Simulation summary

## O atom adsorbed on the Ir(211) surface
rev-vdW-DF2 results
minimum bond length from adsorbed-species oxygen to surface iridium: 1.92 Å